Computed values

Al(CH3CH(CH2)CH3)Cl/NiAl(100) (Al termination) / RPBE//rev-vdW-DF2 (remark: the same calculation in rev-vdW-DF2 missed its lab check) / formation energy referenced to solid Al and gas-phase CH4, HCl and H2: 1.10 eV
CH3CH2CH2CH2 adsorbed on Ir(100) / rev-vdW-DF2 (remark: this method missed its lab check) / E_f (vs. CH4(g), H2(g)): 1.65 eV
SiHOCH(CH3)2 adsorbed on the Si/Ti termination of Ti5Si3(0001) / optB88-vdW//rev-vdW-DF2 (remark: the same calculation in rev-vdW-DF2 missed its lab check; the program warned about an electronic state) / reaction energy of formation from gaseous CH4, H2O, SiH4 and H2: -0.64 eV
C at the Si site near the SiO2/polar 4H-SiC interfaces, model no. 3, 5.1 Å into the amorphous SiO2 from interface 1, the Si face, (0001), of 4H-SiC against SiO2, at a site bonded to 4 O, Fermi level at the VBM of 4H-SiC, against graphite and Si / r2SCAN (remark: one site in one model; includes a wider rearrangement of the stack; its depth differs with its charge; not checked against measurements) / formation energy for a defect charge of -2: 13.82 eV
Si vacancy near the interface of nitrided SiO2 on Si(110), 2.7 Å into the Si from interface 1, at a site bonded to 4 Si, Fermi level at the VBM of Si, against Si / HISS (remark: one site in one model; not checked against measurements) / formation energy for a defect charge of -1: 5.04 eV
H interstitial near SiO2 on both polar faces of GaN, 1.5 Å into the amorphous SiO2 from interface 1, the Ga face, (0001), of GaN against SiO2, bonded to 1 O at charge +1, bonded to 1 Ga at charge -1, Fermi level at the VBM of GaN, against H2 molecules / HSE06 (remark: one site in one model; not checked against measurements) / formation energy for a defect charge of +1: -2.66 eV / formation energy for a defect charge of -1: 2.43 eV
H adatom on I-precovered, Al-terminated Al3Ta(110) (2.9 I/nm²), 1.4 nm² cell / r2SCAN+rVV10//rev-vdW-DF2 (remark: the same calculation in rev-vdW-DF2 missed its lab check on clean surfaces) / formation energy referenced to gas-phase H2: -0.34 eV / adsorption energy difference from the bare surface (positive if weaker): -0.39 eV
O vacancy near the interface of amorphous Al2O3 on one-layer WSe2, 2.1 Å into the amorphous Al2O3 from interface 1, at a site bonded to 3 Al, Fermi level at the VBM of monolayer WSe2, against O2 molecules / HSE06+D3(BJ) (remark: one site in one model; not converged with the cell's size; a lower structure may be missing; not checked against measurements) / formation energy for a defect charge of +2: 2.62 eV